| formula | symmetry | case | functional | remark | result |
|---|---|---|---|---|---|
| cubic Y2O3 | - | v_{Y}–v_{O} complex | HSE06 hybrid DFT | the host may rearrange around v_O–v_Y(+2) | E(2+/-) - E_VBM 1.37 eV; E_CBM - E(2+/-) 4.29 eV |
| alpha-quartz SiO2 | P3221 | Cu_{i}–Mg_{Si} complex | PBE0 | Mg_Si–Cu_i(+1) can rearrange into a lower defect; Mg_Si–Cu_i can rearrange into a lower defect | E(2+/+) - E_VBM 0.76 eV |
| RbBSe3 | P21/c | I on Se's site, site 4e at 0.04 0.69 0.86 | DD-RSH-CAM | further charges may be stable | E(+/-) - E_VBM 1.70 eV; E_CBM - E(+/-) 1.58 eV |
| NiAs-type BaO | P63/mmc | interstitial O | HSE06 hybrid DFT | further charges may be stable | E(0/2-) - E_VBM 2.11 eV; E_CBM - E(0/2-) 1.70 eV |